Compound  Case  Theory  Remark  Result
amorphous Al₂O₃ surface with an OH density of 7.2 nm⁻²  reaction Ru(tmm)(CO)3 → Ru(tmm)(CO)2* + CO (Ru(tmm)(CO)3 = tricarbonyl(trimethylenemethane)ruthenium) at a full inhibitor layer of aniline (bound by aniline + OH* → C6H6N* + H2O; 4.5 per nm²), supercell area 1.11 nm², p_gas = 10 Pa  transition-state theory on HSE06-D3(BJ)//r2SCAN+rVV10  not checked against measurements; a surface atom is drawn up, over an unknown barrier; from a constrained structure, not a true saddle; one patch of a glass that a learned potential made; the final products' energy is unknown; the slab has a lower form; with estimated vibrations  log10 of the net rate per site in s⁻¹, ignoring competing reactions (150 °C) -75.9; log10 of the net rate per site in s⁻¹, ignoring competing reactions (250 °C) -61.5; log10 of the net rate per site in s⁻¹, ignoring competing reactions (350 °C) -51.6
methylated amorphous SiO₂ with 2.8 Si-CH₃/nm² and 1.4 OH/nm² (model of SiOCH)  reaction O-H* + SiH4 → O-SiH3* + H2, supercell area 1.45 nm², p_gas = 10 Pa  transition-state theory on rev-vdW-DF2//r2SCAN+rVV10  this method missed its lab check on sticking probabilities; one patch of a glass that a learned potential made; the slab may have a lower form  log10 of the net rate per site in s⁻¹, ignoring competing reactions (150 °C) -14.0; log10 of the net rate per site in s⁻¹, ignoring competing reactions (250 °C) -10.9; log10 of the net rate per site in s⁻¹, ignoring competing reactions (350 °C) -8.8; log10 of the net rate per site in s⁻¹, ignoring competing reactions (450 °C) -7.3